We ran r2SCAN+U on LaCo2AlO5 [P1] and found that its computed least direct gap is 2.57 eV. When C$_2$Fe$_2$ScTh [P$\bar{4}$m2] is calculated with DFT-r2SCAN, the net magnetic moment is 0.00 μB per atom. When BiO$_6$PaTh [Imm2] is calculated with DFT-HSE06, the computed band gap is 3.89 eV. We ran G0W0 with the Bethe-Salpeter equation (from r2SCAN) on AlMg$_2$NbO$_6$ [R3] and found that its energy of the lowest direct exciton by G0W0 and the Bethe-Salpeter equation is 4.72 eV and its computed binding energy of the exciton that the optical gap counts is 1.49 eV. When AsCoScTe [P3m1] is calculated with DFT-r2SCAN, the net magnetic moment is 0.00 μB per atom. We ran DFT-r2SCAN on CuMnP [P$\bar{6}$2m] and found that its density is 6.14 g/cm³, its energy above competing phases is 23 meV/atom and its states at Fermi level is 0.11 per eV per atom. We ran DFT-r2SCAN on CaF2-type Ga$_2$Pt and found that its shear modulus is 23 GPa and its Young's modulus is 66 GPa. We ran r2SCAN+rVV10 on AlInNbSe$_5$ [P1] (remark: the magnetic order is undecided) and found that its largest atomic moment is 0.55 μB, its magnetisation is 0.05 T, its size of the spin polarisation at Fermi level is 57 % and its lead of parallel spins over the best other order is 0.0 meV per magnetic atom. We ran DFT-r2SCAN on the Si$_2$Sr(010) surface [Pnma] and found that its surface energy is 0.59 J/m². When VSbO4Se [P4/nmm] is calculated with r2SCAN+U+rVV10 (remark: the magnetic order is undecided), the net magnetic moment is 0.01 μB per atom. We ran r2SCAN+U on Nb2VO5 [C2/c] and found that its density is 5.61 g/cm³ and its energy above competing phases is 98 meV/atom. When Nb$_3$Si$_2$ [P4/mbm] (non-spin-polarized) is calculated with DFT-r2SCAN, the volume is 15.9 Å³ per atom.